We ran DFT-HSE06 on the (110) surface of Y5Pd4In (space group P4/mmm) (film 9.9 angstroms in thickness) and found that its theoretical band gap is 0.00 eV. We ran DFT-HSE06 on the (11-20) surface of LaYS2 (space group R-3m) (film 5.9 angstroms in thickness) and found that its theoretical band gap is 0.00 eV. We ran DFT-HSE06 on Fe3W (space group Pm-3m) and found that its theoretical band gap is 0.00 eV. When a sheet of Re2SSe2Te (space group P-1) (2 layers) is calculated with LAK, the theoretical band gap is 1.26 eV.